Simulation summary

When Na2MoO4 [Fd-3m] (+1% uniaxial strain along [001]) is calculated with r2SCAN, the energy difference ΔE with respect to the unstrained lattice is 0.387 meV atom⁻¹ and the applied uniaxial stress (σ > 0 for tension) is 0.914 GPa.
When ordered Sn0.6Ge0.3Si0.1 [R3m] (+0.8% (0001) biaxial strain) is calculated with GFN1-xTB (tight binding), the energy difference ΔE with respect to the unstrained lattice is 1.205 meV atom⁻¹ and the half-trace of the in-plane stress tensor (compression negative) is 0.697 GPa.
When CuAu-ordered Ga2PAs [P-4m2] (+0.5% uniaxial strain along [001]) is calculated with PBE+D3(BJ), the theoretical smallest direct gap is 0.940 eV. In experiments on GaP0.5As0.5 (alloy, F-43m), the smallest direct gap is 2.04 eV (polycrystal, 1e+17 carriers per cm³, 300 K, electroreflectance).
When HgZnTe2 [P3m1] is calculated with LDA, the V/N is 30.8 Å^3/atom.
When tantala [Cmmm] is calculated with GW (G0W0@PBE), the theoretical band gap E_g is 3.42 eV. In the lab, Ta2O5 (phase not stated) shows a band gap of 4.2 eV (300 K).
We ran PBE+U on K2NiP2O7 [P21212] and found that its V/N is 15.3 Å^3/atom.
We ran PBEsol on wurtzite aluminium phosphide [P63mc] and found that its K_0 is 87 GPa. Experimentally, AlP (F-43m) has a bulk modulus of 95 GPa.
When AuSn2 [Fm-3m] is calculated with LDA, the mean distance to the closest neighbouring atom is 2.870 Å, the a-axis length is 6.627 Å and the mean bond length between the Sn site and its 4 nearest neighbours is 2.870 Å.
When MgPdTe4 (magnesium palladium telluride) [P21/c] (+1% (010) biaxial strain) is calculated with PBEsol, the density of states within about 0.4 eV of the Fermi energy is 0.462 states/eV per atom, the energy difference ΔE with respect to the unstrained lattice is 1.203 meV atom⁻¹ and the half-trace of the in-plane stress tensor (compression negative) is 0.737 GPa.
We ran PBEsol on Sb2WO6 [Aea2] (+1% (010) biaxial strain) and found that its hole effective mass m_h* harmonically averaged over directions is 1.883 mₑ, its energy difference ΔE with respect to the unstrained lattice is 0.790 meV atom⁻¹ and its half-trace of the in-plane stress tensor (compression negative) is 0.971 GPa.
When the Fe-Pt-Ni compound Fe2PtNi [Cmmm] is calculated with r2SCAN, the total magnetic moment per atom is 1.72 μ_B/atom.
When Zr4C3N [Pm-3m] is calculated with PBE, the density of states within about 0.2 eV of the Fermi energy is 0.202 states/eV per atom.